With r2SCAN meta-GGA, we obtain for the Mössbauer hyperfine parameters of 151Eu in RaEuTa2O7 (Immm) a mean isomer shift against EuF3 of -11.4 mm/s.
With r2SCAN meta-GGA, we obtain for the 151Eu Mössbauer spectrum of Eu2GaO3F (P4/nmm) a mean isomer shift against EuF3 of -12.9 mm/s.